Q: What does HSE give for Mg on Zr's site next to interstitial H in monoclinic ZrO2 [P21/c]?
A: The binding energy of the complex (positive if bound) for Mg_{Zr}′′ + H_{i}^{•} → (Mg_{Zr}-H_{i})′ is 0.95 eV and the binding energy of the complex (positive if bound) for Mg_{Zr}′′ + H_{i}′ → (Mg_{Zr}-H_{i})′′′ is -0.18 eV.

Task: estimate the HSE result for a pair made of a hafnium vacancy and a lithium interstitial in monoclinic hafnium dioxide [P21/c] (remark: the host may rearrange around v_Hf–Li_i(+2); a lower state of v_Hf–Li_i(+2) may be missing; v_Hf(+1) can rearrange into a lower defect; the host may rearrange around v_Hf(+1); a lower state of v_Hf(+1) may be missing).
Answer: binding energy of the complex (positive if bound) for Fermi level at the host's own trapped hole's level 1.59 eV